| Formula | Symmetry | System | Functional | Remark | Zr-91 spin-dipolar hyperfine constant A_dip (A∥ = A_iso + 2A_dip) [MHz] |
|---|---|---|---|---|---|
| monoclinic ZrO₂ | - | Ge–Sc defect pair (Ge_Zr–Sc_Zr), charge 0, spin 1/2, about C1 symmetry, nucleus: Zr with 7 O at 2.04 to 2.29 Å, 6.73 Å from the atom with the most spin | DD-PBE0 on HSE06 geometries | a lower, rearranged state exists; the isotropic part lacks core polarization | -0.24 |
| ordered Hf₀.₅Zr₀.₅O₂ | #7 | Al–W defect pair (Al_Zr–W_Hf), polar orthorhombic phase, Hf and Zr in alternate (001) planes, charge -2, spin 3/2, about C1 symmetry, nucleus: Zr with 7 O at 2.02 to 2.41 Å, 3.06 Å from the atom with the most spin | DD-PBE0 on HSE06 geometries | hardly checked against measurements for such a metal; the isotropic part lacks core polarization | -1.03 |